Computed values

Q: What does PBE+D3(BJ) give for a sheet of 4H-gallium selenide (1-layer)?
A: The mean distance to the nearest neighbour is 2.469 Å, the height between the outermost atoms is 4.835 Å and the lattice constant a is 3.776 Å.

Q: What does PBEsol+SOC give for body-centered cubic molybdenum?
A: The density of states within about 0.2 eV of the Fermi level is 0.634 states/eV per atom and the mean Fermi velocity is 7.698 10⁵ m/s.

Q: What does DFT (r2SCAN) give for Al3Ca2As3 in P4mm?
A: The density of states within about 0.4 eV of the Fermi level is 0.249 states/eV per atom.

Task: estimate the DFT-PBEsol result for L12 Ni3Pt in Pm-3m (remark: doubtful).
Answer: mean Fermi velocity 2.361 10⁵ m/s

Task: estimate the DFT-PBEsol result for Ta_{Mo} in Mo2W3 in I4/mmm (on 1 of 10 sublattice sites) (remark: doubtful).
Answer: substitution energy -0.55 eV

Q: What does rev-vdW-DF2 give for a neutral Te interstitial in MoSeTe in P-3m1 (24-atom cell)?
A: The theoretical gap between filled and empty levels is 0.000 eV.

Q: What does DFT-PBEsol give for titanium disilicide (TiSi2) in C2/c?
A: The lattice constant a is 3.514 Å, the lattice constant b is 13.34 Å and the lattice constant c is 3.558 Å.

Task: estimate the PW91 result for O substituting for N (next to 2 Ti and 4 Zr) in ZrTiN in Cmmm (25% O).
Answer: density of states within about 0.4 eV of the Fermi level 0.565 states/eV per atom

Task: estimate the DFT-PBE result for neutral Fe_{Co} in FeCo in R-3m (Fe-rich environment, 32 atoms per supercell).
Answer: formation energy 0.28 eV

Task: estimate the DFT-PBEsol result for the (11-20) surface of Sr2N in R-3m (3.8 Å film).
Answer: mean distance to the nearest neighbour 2.336 Å, distance between the film's outermost nuclei 2.096 Å and shortest distance between two atoms 2.336 Å

Task: estimate the DFT-PBEsol result for Si_{Al} (site 3 of 5) in Al5GaAs4Sb2 in P1 (on 1 of 10 sublattice sites).
Answer: lattice constant a 4.144 Å, lattice constant b 7.161 Å, lattice constant c 10.84 Å, mean distance from the doped site to its 4 nearest neighbours 2.455 Å and change in volume per atom -0.289 %

Q: What does DFT-PBEsol give for neutral V_{Al} in AlIn2SbAs2 in I-4m2 (-3% biaxial strain in the (001) plane of the ordered structure, 30-atom supercell, referenced to the pure elements) (remark: doubtful: it includes the strain energy of another functional's geometry)?
A: The formation energy is 3.09 eV.

Q: What does DFT (r2SCAN) give for B2 RuAl (110) (film thickness 8.5 Å)?
A: The work function is 4.73 eV.

Task: estimate the DFT-PBE result for Ga substituting for Si in LaNi2SnSi in I4mm (1 in 5).
Answer: lattice constant a 4.315 Å, lattice constant c 10.18 Å, mean distance from the doped site to its 4 nearest neighbours 2.563 Å and change in volume per atom 1.088 %

Q: What does PET-OMat-S (machine-learned potential) give for marcasite-type nickel diantimonide (010) (film thickness 12.5 Å)?
A: The surface energy is 0.72 J/m².

Task: estimate the DFT-PBEsol result for neutral Te_{P} in a sheet of ZrTiPTe2 (35 atoms per supercell).
Answer: height between the outermost atoms 6.660 Å, mean outward shift of the defect site's first shell of neighbours 0.252 Å and largest shift of a host atom 0.349 Å

Q: What does DFT-PBEsol give for Ag_{Au} in fcc gold (on 1 of 27 sublattice sites) (remark: doubtful)?
A: The density of states within about 0.4 eV of the Fermi level is 0.342 states/eV per atom.

Task: estimate the DFT-PBEsol result for cotunnite-type calcium hydride (010) (film thickness 7.1 Å).
Answer: theoretical smallest direct gap 3.112 eV

Task: estimate the DFT-PBE result for a (110) film of InAgYNa (approx. thickness 8 Å, Cd instead of the outermost In).
Answer: density of states within about 0.2 eV of the Fermi level 0.808 states/eV per atom

Q: What does HSE06@PBE give for In6Se3Te2S in Cm?
A: The theoretical smallest direct gap is 0.851 eV.

Q: What does DFT (LDA) give for a sheet of MoNbS4 in C2/m (1-layer)?
A: The work function is 6.25 eV.

Q: What does MACE-MPA-0 (machine-learned potential) give for Al2GaN2As in P2_1?
A: The lowest optical phonon at the zone centre (negative if imaginary) is 110.5 cm⁻¹.

Task: estimate the DFT-PBEsol result for a (010) film of SnGeO4 (slab thickness of about 7 Å, indexed in the ordered cell, O atoms nearest the surface replaced with Se).
Answer: mean distance to the nearest neighbour 2.021 Å, height between the outermost atoms 9.127 Å and distance from a replaced site to the nearest atom of the rest of the film 2.352 Å

Task: estimate the PET-OMat-S+D3(BJ) (machine-learned potential) result for BiSbSe2I2 in P21/m.
Answer: bulk modulus 20 GPa

Experiment gives SnTe (cubic, Fm-3m) an electron affinity of 4.5 eV (298 K).
Q: What does rSCAN give for beta-tin telluride (001) (film thickness 6.3 Å)?
A: The electron affinity is 3.25 eV.

Task: estimate the rev-vdW-DF2 result for a sheet of TaInPI in P3m1 (3 layers).
Answer: cleavage energy 0.32 J/m²

Task: estimate the DFT (LDA) result for LaYV2O8 in I-4m2.
Answer: mean electron effective mass 1.06 electron masses

In the lab, ZnTe (F-43m) shows an electron affinity of 3.5 eV (300 K).
Q: What does DFT-PBE give for wurtzite zinc telluride (11-20) (film thickness 12.8 Å)?
A: The electron affinity is 3.30 eV.

Q: What does DFT (r2SCAN) give for GaIn3As4 in R3m (remark: doubtful: it includes the strain energy of another functional's geometry)?
A: The formation energy is -0.38 eV per atom.

Task: estimate the DFT-PBEsol result for Pt_{Ru} in Heusler AlRu2Ti in Fm-3m (on 1 of 16 sublattice sites).
Answer: lattice constant a 6.030 Å, mean distance from the doped site to its 8 nearest neighbours 2.650 Å and change in volume per atom 0.281 %

Task: estimate the DFT (r2SCAN) result for Ga3Ti in Pm-3m.
Answer: density of states within about 0.2 eV of the Fermi level 0.516 states/eV per atom and mean Fermi velocity 6.154 10⁵ m/s

Task: estimate the MACE-MPA-0 (machine-learned potential) result for Mo4W (010) in Fmmm (film thickness 6.7 Å).
Answer: surface energy 2.91 J/m²